{"compound": "(001) rutile GeO2 surface", "space_group": "P4_2/mnm, no. 136", "system": "5.8 Å film", "method": "PBE0@PBE", "electron affinity [eV]": 5.2}
{"compound": "Ti3VSi4", "space_group": "Pmmm, no. 47", "method": "DFT (PBEsol)", "formation energy per atom [eV atom⁻¹]": -0.6}
{"compound": "CsHgF3", "space_group": "P4/mmm", "system": "neutral Cs vacancy, under -1.2% of biaxial strain in the (001) plane, 30-atom cell, from the pure elements", "method": "MACE-MPA-0 (machine-learned potential)", "ΔE_f [eV]": 4.6}
{"compound": "Cu2Sb", "system": "thin film exposing the (001) face, about 12 Å thick, with As for the outermost Sb", "method": "DFT (PBE)", "electronic density of states near the Fermi level (within about 0.2 eV) [states/eV per atom]": 0.450}
{"compound": "InN", "space_group": "F-43m, no. 216", "measured": "a = 4.98 Å (cubic, 300 K)", "method": "DFT (r2SCAN)", "unit-cell parameter a [angstrom]": 5.005}
{"compound": "Cu2GaAlO4", "space_group": "P-3m1, no. 164", "method": "DFT (PBE)", "electron effective mass [m₀]": 0.55}
{"compound": "TlCl", "space_group": "Cmcm, no. 63", "method": "DFT (r2SCAN)", "unit-cell parameter a [angstrom]": 4.229, "unit-cell edge length b [angstrom]": 12.12, "c lattice constant [angstrom]": 4.779}
{"compound": "La3Pt3Bi4", "space_group": "I-43d, no. 220", "system": "neutral v_Pt, 40-atom cell, from the pure elements", "method": "DFT (PBEsol)", "ΔE_f [eV]": 1.1}